Q: What does rev-vdW-DF2 give for the reaction SiH(CH3)3* → SiH(CH3)2* + CH3* on Ru(0001) precovered with 3.1 Me-amd per nm² (1.59 nm² cell, Me-amd: N,N'-dimethylacetamidinate) (remark: this method missed its lab check on clean surfaces' barriers; the barrier may be too high, as the path starts above the reactants' lowest state; the barrier may be too low, as DFT didn't follow the whole path)?
A: The activation barrier from the adsorbed reactant is 2.42 eV and the energy of the transition state relative to the gas-phase reactant is 2.03 eV.